{"formula": "monoclinic HfO2", "sg": "P21/c", "case": "interstitial C, net spin 0 μB at charge +2 and 1 μB at charge +1", "xc": "DD-r2SCAN", "remark": "the host also self-traps holes; such values missed their lab check", "vertical emission energy for radiative hole capture at charge state +1 [eV]": 2.20, "vertical optical transition energy for hole ionization at q = +2 [eV]": 5.36}